First-principles data

Compound	Space group	Theory	Remark	Energy of mixing from Cs4AsI and Rb4AsI in the R-3m structure [meV/atom]
Cs2Rb2AsI	Cm	HSE06	doubtful: it includes the strain energy of another functional's geometry	4.017
Cs7RbAs2I2	Pm	PBEsol	-	-0.965